Computed values

HSE06 hybrid DFT gives Ga$_2$ZrSc$_2$ (space group P4/mbm) a density of states within about 0.2 eV of the Fermi level of 0.927 states/eV per atom.
MS1 gives the (11-20) surface of HfAuAl (space group P-6m2) (8.8 Å film) a density of states within about 0.2 eV of the Fermi level of 0.814 states/eV per atom.
HSE06 hybrid DFT gives NiAs-type NbS (11$\bar{2}$0) (d$_{slab}$ = 8.1 Å) a density of states within about 0.2 eV of the Fermi level of 0.609 states/eV per atom.
DFT (PBEsol) gives the (101) surface of SrGa6 (space group P4/nbm) (11.9 Å film) a density of states within about 0.2 eV of the Fermi level of 0.340 states/eV per atom.
HISS gives Sc$_5$SbTe$_4$ (100) (space group I4/m) (d$_{slab}$ = 9.2 Å) a density of states within about 0.2 eV of the Fermi level of 0.482 states/eV per atom.
DFT (PBEsol) gives RuCaP (100) (space group P4/nmm) (d$_{slab}$ = 12.1 Å) a density of states within about 0.2 eV of the Fermi level of 0.762 states/eV per atom.
PBEsol+SOC gives AlNiGd (10$\bar{1}$0) (space group P$\bar{6}$2m) (d$_{slab}$ = 5.9 Å) a density of states within about 0.2 eV of the Fermi level of 1.066 states/eV per atom, a largest spin moment on one atom of 6.773 μB and a largest orbital moment on one atom, in size of 0.104 μB.
r2SCAN meta-GGA predicts that the (001) surface of VCoSi (space group Pnma) (13.5 Å film) has a density of states within about 0.2 eV of the Fermi level of 0.813 states/eV per atom.